Calculated properties

At the r2SCAN level, CuHfTiS4 (Imma) shows a first-neighbor distance r(Cu–S) of 2.27 Å, a first-neighbor distance r(Ti–S) of 2.48 Å and a first-neighbor distance r(Hf–S) of 2.54 Å.
At the r²SCAN+U level, Cu(HSO4)2 (P21/c) shows a first-neighbor distance r(H–O) of 1.00 Å, a first-neighbor distance r(S–O) of 1.45 Å and a first-neighbor distance r(Cu–O) of 1.96 Å.
At the r²SCAN+rVV10 level, Fr₃InSb₂ (Ibam) shows a first-neighbor distance r(In–Sb) of 2.93 Å and a first-neighbor distance r(Fr–Sb) of 3.80 Å.
At the r2SCAN level, CaCu2(P2O7)2 (P-1) shows a first-neighbor distance r(P–O) of 1.48 Å, a first-neighbor distance r(Cu–O) of 1.82 Å and a first-neighbor distance r(Ca–O) of 2.25 Å.
According to r2SCAN, Ba₃CdPtO₆ (R3̄c) has a first-neighbor distance r(Pt–O) of 2.05 Å, a first-neighbor distance r(Cd–O) of 2.36 Å and a first-neighbor distance r(Ba–O) of 2.68 Å.
At the r2SCAN level, La₂Pt₄ZnAs₃ (P4̄m2) shows a first-neighbor distance r(Pt–As) of 2.47 Å, a first-neighbor distance r(Pt–Zn) of 2.52 Å and a first-neighbor distance r(La–Pt) of 3.30 Å.
According to r²SCAN+rVV10, Cs₂Rb₃NpS₆ (C2/m) has a first-neighbor distance r(Np–S) of 2.49 Å, a first-neighbor distance r(Rb–S) of 3.20 Å and a first-neighbor distance r(Cs–S) of 3.40 Å.
At the r²SCAN+U level, Cu₃GeF₈ (C222) shows a first-neighbor distance r(Ge–F) of 1.80 Å and a first-neighbor distance r(Cu–F) of 1.90 Å.
According to r2SCAN, Li₂RhIn (F4̄3m) has a closest Li–Li contact distance of 2.71 Å, a first-neighbor distance r(Li–Rh) of 2.71 Å and a first-neighbor distance r(Rh–In) of 2.71 Å.
At the r2SCAN level, Zn₃B₇O₁₃F boracite shows a first-neighbor distance r(B–O) of 1.37 Å, a first-neighbor distance r(Zn–O) of 2.02 Å and a first-neighbor distance r(Zn–F) of 2.13 Å.
According to r2SCAN, Ir₆ZnGa₅ (Immm) has a first-neighbor distance r(Ir–Ga) of 2.59 Å and a first-neighbor distance r(Ir–Zn) of 2.63 Å.
At the r2SCAN level, Pd₄Zn₈In (Pmm2) shows a closest Zn–Zn contact distance of 2.55 Å, a first-neighbor distance r(Pd–Zn) of 2.63 Å and a first-neighbor distance r(Zn–In) of 2.64 Å.